DFT results

* monoclinic Ba2NpI8 (C2/m, No. 12): r2SCAN+U centroid of the occupied I 5p PDOS (E_VBM = 0) -1.22 eV
* monoclinic Sn2Te5 (C2/m, No. 12): r2SCAN+rVV10 centroid of the occupied Te 5p PDOS (E_VBM = 0) -3.00 eV
* CdInGaTeSe3 (P1): r2SCAN+rVV10 centroid of the occupied Ga 4s PDOS (E_VBM = 0) -6.92 eV, occupation n_4p per Ga atom 1.8, occupation n_5s per Te atom 1.7, centroid of the occupied Te 5s PDOS (E_VBM = 0) -10.38 eV, occupation n_5p per Te atom 4.4, centroid of the occupied Te 5p PDOS (E_VBM = 0) -1.75 eV
* Cs2NbSeBr5 (I4mm): r2SCAN+rVV10 centroid of the occupied Br 4p PDOS (E_VBM = 0) -1.82 eV
* AgAlSeS (Cc): r2SCAN centroid of the occupied S 3p PDOS (E_VBM = 0) -3.19 eV
* monoclinic PbCdSn2Br8 (P2/m, No. 10): r2SCAN+rVV10 centroid of the occupied Sn 5s PDOS (E_VBM = 0) -5.04 eV, occupation n_5p per Sn atom 1.4, occupation n_4p per Br atom 5.4, centroid of the occupied Br 4p PDOS (E_VBM = 0) -2.36 eV
* monoclinic Cs6Dy21S34Cl (C2/m, No. 12): r2SCAN+rVV10 centroid of the occupied Cl 3p PDOS (E_VBM = 0) -1.89 eV
* trigonal CeMnBr6 (P-31m, No. 162): r2SCAN+U+rVV10 centroid of the occupied Br 4p PDOS (E_VBM = 0) -1.68 eV
* hexagonal Ba2EuI6 (P-62m, No. 189): r2SCAN+rVV10 centroid of the occupied I 5p PDOS (E_VBM = 0) -3.68 eV
* orthorhombic Ca2AgPaS5 (Cmc2_1, No. 36): r2SCAN+rVV10 centroid of the occupied S 3p PDOS (E_VBM = 0) -2.09 eV
* monoclinic Ca2Ag3USe6 (C2/m, No. 12): r2SCAN+rVV10 centroid of the occupied Se 4p PDOS (E_VBM = 0) -2.37 eV
* orthorhombic La2ZnS4 (Pnma, No. 62): r2SCAN+rVV10 centroid of the occupied S 3p PDOS (E_VBM = 0) -1.32 eV
* tetragonal LaSCl (lanthanum sulfochloride) (P4/nmm, No. 129): r2SCAN+rVV10 centroid of the occupied Cl 3p PDOS (E_VBM = 0) -3.22 eV
* orthorhombic Tl2SrCuCl5 (Cmc2_1, No. 36): r2SCAN+rVV10 centroid of the occupied Cl 3p PDOS (E_VBM = 0) -3.69 eV
* Rb2LiPbI5 (Cmc21): r2SCAN+rVV10 centroid of the occupied I 5p PDOS (E_VBM = 0) -1.10 eV
* Na2InTiS4 (P2/m): r2SCAN centroid of the occupied S 3p PDOS (E_VBM = 0) -3.36 eV
* monoclinic K2LaBiTe4 (P2/m, No. 10): r2SCAN+rVV10 centroid of the occupied Bi 6s PDOS (E_VBM = 0) -10.22 eV, occupation n_6p per Bi atom 2.4, occupation n_5s per Te atom 1.8, centroid of the occupied Te 5s PDOS (E_VBM = 0) -9.66 eV, occupation n_5p per Te atom 4.8, centroid of the occupied Te 5p PDOS (E_VBM = 0) -1.17 eV
* monoclinic CsThSe2Cl (P2_1/m, No. 11): r2SCAN+rVV10 centroid of the occupied Se 4p PDOS (E_VBM = 0) -1.05 eV, occupation n_3p per Cl atom 5.5, centroid of the occupied Cl 3p PDOS (E_VBM = 0) -2.61 eV
* orthorhombic Ga2Te5 (digallium pentatelluride) (Cmc2_1, No. 36): r2SCAN+rVV10 centroid of the occupied Te 5p PDOS (E_VBM = 0) -2.57 eV
* PtU2S4 (Fdd2): r2SCAN centroid of the occupied S 3p PDOS (E_VBM = 0) -3.54 eV
* tetragonal AgGaTe2 (silver gallium ditelluride) (P-4m2, No. 115): r2SCAN+rVV10 centroid of the occupied Te 5s PDOS (E_VBM = 0) -11.65 eV, occupation n_5p per Te atom 4.4, centroid of the occupied Te 5p PDOS (E_VBM = 0) -3.01 eV
* KTlCdGeTe4 (I222): r2SCAN+rVV10 centroid of the occupied Cd 4d PDOS (E_VBM = 0) -8.17 eV, occupation n_4s per Ge atom 1.4, centroid of the occupied Ge 4s PDOS (E_VBM = 0) -8.82 eV, occupation n_4p per Ge atom 2.5, occupation n_5s per Te atom 1.8, centroid of the occupied Te 5s PDOS (E_VBM = 0) -10.33 eV
* monoclinic Sr5SnTe6 (C2/m, No. 12): r2SCAN+rVV10 centroid of the occupied Te 5p PDOS (E_VBM = 0) -1.44 eV
* monoclinic NaAgGaCl5 (C2/c, No. 15): r2SCAN+rVV10 centroid of the occupied Cl 3p PDOS (E_VBM = 0) -2.31 eV
* rhombohedral RbLaIn2Cl6 (R3, No. 146): r2SCAN+rVV10 centroid of the occupied In 5s PDOS (E_VBM = 0) -1.87 eV, occupation n_5p per In atom 0.8, occupation n_3p per Cl atom 5.5, centroid of the occupied Cl 3p PDOS (E_VBM = 0) -2.44 eV
* monoclinic CuBeGaSe3 (Cm, No. 8): r2SCAN centroid of the occupied Se 4p PDOS (E_VBM = 0) -4.09 eV
* tetragonal Ba4GeP4 (P4_2/nmc, No. 137): r2SCAN+rVV10 centroid of the occupied P 3p PDOS (E_VBM = 0) -1.41 eV
* orthorhombic BaYAgTe2S (Cmcm, No. 63): r2SCAN+rVV10 centroid of the occupied Te 5s PDOS (E_VBM = 0) -10.52 eV, occupation n_5p per Te atom 4.9, centroid of the occupied Te 5p PDOS (E_VBM = 0) -2.00 eV, occupation n_3p per S atom 5.0, centroid of the occupied S 3p PDOS (E_VBM = 0) -2.98 eV
* triclinic K6InBi3 (P-1, No. 2): r2SCAN+rVV10 centroid of the occupied Bi 6s PDOS (E_VBM = 0) -9.54 eV, occupation n_6p per Bi atom 4.4, centroid of the occupied Bi 6p PDOS (E_VBM = 0) -0.69 eV
* ZnSn2Br6 (C2/c): r2SCAN+rVV10 centroid of the occupied Br 4p PDOS (E_VBM = 0) -2.36 eV
* CsGdMnTe3 (Cmcm): r2SCAN+rVV10 centroid of the occupied Mn 3d PDOS (E_VBM = 0) -2.84 eV, occupation n_5s per Te atom 1.8, centroid of the occupied Te 5s PDOS (E_VBM = 0) -10.24 eV, occupation n_5p per Te atom 4.8, centroid of the occupied Te 5p PDOS (E_VBM = 0) -1.69 eV
* HgNpCl5 (P-1): r2SCAN+rVV10 centroid of the occupied Cl 3p PDOS (E_VBM = 0) -2.34 eV